Computed values

Compound  System  Method  Remark  log10 of the net rate per site in s⁻¹ at 150 °C, for this reaction in the absence of competing ones  log10 of the net rate per site in s⁻¹ at 250 °C, for this reaction in the absence of competing ones  log10 of the net rate per site in s⁻¹ at 350 °C, for this reaction in the absence of competing ones
methylated amorphous SiO2 with 2.8 × 10¹⁴ Si-CH3/cm² and 1.4 × 10¹⁴ OH/cm² (SiOCH model)  reaction [C4H6O2]H* + RuO4 → [C4H6O2]ORuO2(OH)* at a full inhibitor layer of butanoic acid (bound by nPrCOOH + OH* → C4H7O2* + H2O; 0.7 per nm²), in-plane cell area 1.45 nm², pressure of the gas 10 Pa  transition-state theory on rev-vdW-DF2//r2SCAN+rVV10  not checked against measurements; one patch of a glass that a learned potential made; the product can fall back, so it assumes a further step that takes 1 s; the slab may have a lower form; with estimated vibrations  -6.7  -6.9  -7.8